* bilayer with WSeTe on top of Mo$_{x}$W$_{1-x}$Te$_{2}$ (x = 0.75): r2SCAN+rVV10 with HSE06 band edges electron barrier from the lower sheet into the upper 0.463 eV
* AlGaSb$_{2}$(110) with a La overlayer: r2SCAN with HSE06 band edges (remark: this method failed a lab check: a barrier's change between two contacts on one III–V crystal; this method failed a lab check: a barrier's change between two nitrides or other such compounds on Si or Ge) electron barrier 0.136 eV, hole barrier 0.712 eV
* Ag(111)/PtS$_{2}$(0001) interface: r2SCAN+rVV10 (remark: this method failed a lab check: work of separation) work of separation 0.976 J/m²
* MgB$_{7}$(001)/MoSe$_{2}$(0001) interface: r2SCAN+rVV10 work of separation 0.495 J/m², shortest distance across 2.71 Å, interface dipole -0.434 eV
* KNdTe$_{2}$(10-14)/cubic GaN(110) heterostructure: r2SCAN+rVV10 with HSE06 band edges (remark: 4f levels left out) valence offset (film less substrate) 1.41 eV, conduction offset (film less substrate) -0.00430 eV
* Al$_{x}$Ga$_{1-x}$As (x = 0.125)/Al$_{0.125}$Ga$_{0.875}$As$_{0.1875}$P$_{0.8125}$ heterostructure, strained to GaAs (001): HSE06 + SOC electron barrier from the first layer into the second 0.0199 eV, hole barrier from the first layer into the second 0.221 eV, calculated first layer's gap 1.44 eV, calculated second layer's gap 1.68 eV
* Ba$_{3}$Ta$_{2}$O$_{8}$ (barium tantalum oxide) (#166): DFT (r2SCAN) electronic permittivity by r2SCAN 3.46
* P3121 BeF2(10-10) on I-42d CuGaSe2(101): r2SCAN+rVV10 work of separation 0.558 J/m², shortest distance across 1.94 Å, interface dipole 0.482 eV
* CuAl(11-2) contact to RbI(110), coincidence cell 3: r2SCAN+rVV10 with HSE06 band edges (remark: this method failed a lab check: a barrier's change between two metals on one substrate) electron barrier 1.74 eV, hole barrier 2.87 eV
* TiSi$_{2}$(001) [Fddd]/Ir(111) interface: r2SCAN+rVV10 work of separation 5.52 J/m², shortest distance across 2.44 Å, contact potential -1.88 eV
* V$_{3}$Sn(110) contact to TiS$_{3}$(001): r2SCAN+rVV10 with HSE06 band edges (remark: this method failed a lab check: a barrier's change between two metals on one substrate) electron barrier 0.145 eV, hole barrier 0.941 eV
* F-43m CdS(100) on Pm-3m BaSnO3(100), fit 2: r2SCAN+rVV10 work of separation 1.32 J/m², shortest distance across 2.31 Å, interface dipole 0.203 eV